{"formula": "TiNb3", "sg": "Fm-3m", "xc": "GGA-PBE", "calculated density [g/cm3]": 7.60, "cohesion energy [eV/atom]": 6.52, "density of states at the Fermi level [per eV per atom]": 2.01}
{"formula": "cubic KNaO (potassium sodium oxide)", "sg": "P-43m, No. 215", "xc": "r2SCANh", "enthalpy of formation [eV/atom]": -1.18}
{"formula": "hexagonal Li4Hf2Se3S3", "sg": "P-62m, No. 189", "xc": "GGA-PBE", "calculated density [g/cm3]": 5.08, "energy above the lowest-energy combination of other phases [meV atom⁻¹]": 27, "cohesion energy [eV/atom]": 4.39}
{"formula": "BaCoF6", "sg": "R-3m", "xc": "r²SCAN", "enthalpy of formation [eV/atom]": -2.87}
{"formula": "tetragonal SrZnPH", "sg": "P4/nmm, No. 129", "xc": "GGA-PBE", "enthalpy of formation [eV/atom]": -0.66}
{"formula": "tetragonal AgInF4 (silver indium fluoride)", "sg": "I41/amd, No. 141", "xc": "r²SCAN", "cell volume per atom [Å³ per atom]": 13.1}
{"formula": "hexagonal WIrB4 (tungsten iridium boride)", "sg": "P-6m2, No. 187", "xc": "r²SCAN", "shear modulus G [GPa]": 192.1, "modulus of elasticity [GPa]": 479}
{"formula": "rhombohedral Zr2CCl2", "sg": "R-3m, No. 166", "xc": "r2SCAN+rVV10", "cell volume per atom [Å³ per atom]": 18.1}